Compound, System, Method, Remark, Total electron-impact ionization cross section at 70 eV [Å²], Total electron-impact ionization cross section at 100 eV [Å²], Total electron-impact ionization cross section at 200 eV [Å²], Total electron-impact ionization cross section at 500 eV [Å²], Total electron-impact ionization cross section at 1000 eV [Å²]
gaseous Se(NCO)2, name: bis(isocyanato)selenium, binary-encounter-Bethe (BEB) theory on Hartree-Fock orbitals with an ωB97M-V threshold, not checked against measurements, 11.1, 11.2, 9.34, 5.71, 3.52
gaseous OsBr4, name: osmium tetrabromide, binary-encounter-Bethe (BEB) theory on Hartree-Fock orbitals with an ωB97M-V threshold, not checked against measurements; Hartree-Fock's electronic state may differ from DFT's; a ground state's spin is unsure, 19.9, 18.9, 14.5, 8.27, 4.95
gaseous CHBr2, name: dibromomethyl radical, binary-encounter-Bethe (BEB) theory on Hartree-Fock orbitals with an ωB97M-V threshold, not checked against measurements, 10.0, 9.44, 7.15, 4.04, 2.41
gaseous CHI, name: iodomethylene, binary-encounter-Bethe (BEB) theory on Hartree-Fock orbitals with an ωB97M-V threshold, not checked against measurements; a ground state's spin is unsure, 7.49, 6.94, 5.15, 2.87, 1.70
gaseous BCl(NMe2)2, name: chlorobis(dimethylamino)borane, binary-encounter-Bethe (BEB) theory on Hartree-Fock orbitals with an ωB97M-V threshold, not checked against measurements, 19.9, 19.4, 15.5, 9.07, 5.50
gaseous Hthd, "name: 2,2,6,6-tetramethyl-3,5-heptanedione (enol)", binary-encounter-Bethe (BEB) theory on Hartree-Fock orbitals with an ωB97M-V threshold, not checked against measurements, 28.3, 28.1, 22.8, 13.6, 8.28
gaseous Ir(allyl)(CO)2, name: (allyl)dicarbonyliridium, binary-encounter-Bethe (BEB) theory on Hartree-Fock orbitals with an ωB97M-V threshold, not checked against measurements; Hartree-Fock's electronic state may differ from DFT's, 18.1, 18.0, 14.8, 8.92, 5.47
gaseous WO2(NH2), name: amidodioxotungsten, binary-encounter-Bethe (BEB) theory on Hartree-Fock orbitals with an ωB97M-V threshold, not checked against measurements; Hartree-Fock's electronic state may differ from DFT's, 8.78, 8.92, 7.57, 4.70, 2.91
gaseous TeH, name: tellurium monohydride, binary-encounter-Bethe (BEB) theory on Hartree-Fock orbitals with an ωB97M-V threshold, not checked against measurements, 5.68, 5.10, 3.61, 1.94, 1.13
gaseous BH, name: boron monohydride, binary-encounter-Bethe (BEB) theory on Hartree-Fock orbitals with an ωB97M-V threshold, not checked against measurements, 2.84, 2.62, 1.93, 1.07, 0.636
gaseous Cp, name: cyclopentadienyl radical, binary-encounter-Bethe (BEB) theory on Hartree-Fock orbitals with an ωB97M-V threshold, not checked against measurements, 10.7, 10.4, 8.24, 4.83, 2.92
gaseous HfCp2F2, name: bis(cyclopentadienyl)difluorohafnium, binary-encounter-Bethe (BEB) theory on Hartree-Fock orbitals with an ωB97M-V threshold, not checked against measurements; Hartree-Fock's electronic state may differ from DFT's, 25.2, 25.1, 20.6, 12.4, 7.63
gaseous GaCl(NH2)2, name: diamidochlorogallium, binary-encounter-Bethe (BEB) theory on Hartree-Fock orbitals with an ωB97M-V threshold, not checked against measurements, 10.7, 10.6, 8.63, 5.30, 3.31
gaseous GaHEt2, name: diethylhydridogallium, binary-encounter-Bethe (BEB) theory on Hartree-Fock orbitals with an ωB97M-V threshold, not checked against measurements, 14.8, 14.3, 11.4, 6.82, 4.20
gaseous CH2I, name: iodomethyl radical, binary-encounter-Bethe (BEB) theory on Hartree-Fock orbitals with an ωB97M-V threshold, not checked against measurements, 7.89, 7.32, 5.43, 3.02, 1.79
gaseous HfClBr, name: bromochlorohafnium, binary-encounter-Bethe (BEB) theory on Hartree-Fock orbitals with an ωB97M-V threshold, not checked against measurements; Hartree-Fock's electronic state may differ from DFT's; spin-contaminated, 11.8, 11.1, 8.38, 4.75, 2.84
gaseous SnMe3I, name: iodotrimethyltin, binary-encounter-Bethe (BEB) theory on Hartree-Fock orbitals with an ωB97M-V threshold, not checked against measurements, 18.3, 17.1, 12.8, 7.19, 4.28
gaseous Ni(CO)3(N2), name: tricarbonyl(dinitrogen)nickel, binary-encounter-Bethe (BEB) theory on Hartree-Fock orbitals with an ωB97M-V threshold, not checked against measurements; its ionization threshold is unsure; Hartree-Fock's electronic state may differ from DFT's, 12.7, 13.4, 12.2, 8.16, 5.24
gaseous SiF2Cl, name: chlorodifluorosilyl radical, binary-encounter-Bethe (BEB) theory on Hartree-Fock orbitals with an ωB97M-V threshold, not checked against measurements, 6.89, 7.00, 5.91, 3.67, 2.28
gaseous TiCl3(NMe2), name: trichloro(dimethylamido)titanium, binary-encounter-Bethe (BEB) theory on Hartree-Fock orbitals with an ωB97M-V threshold, not checked against measurements; Hartree-Fock's electronic state may differ from DFT's, 19.1, 18.6, 14.8, 8.71, 5.28
gaseous SnClBr, name: bromochlorotin, binary-encounter-Bethe (BEB) theory on Hartree-Fock orbitals with an ωB97M-V threshold, not checked against measurements, 11.1, 10.3, 7.62, 4.23, 2.50
gaseous WCl5(NCMe), name: (acetonitrile)pentachlorotungsten, binary-encounter-Bethe (BEB) theory on Hartree-Fock orbitals with an ωB97M-V threshold, not checked against measurements; its ionization threshold is unsure; Hartree-Fock's electronic state may differ from DFT's, 25.3, 24.5, 19.3, 11.2, 6.79
gaseous imidazole, -, binary-encounter-Bethe (BEB) theory on Hartree-Fock orbitals with an ωB97M-V threshold, not checked against measurements, 9.75, 9.64, 7.82, 4.67, 2.85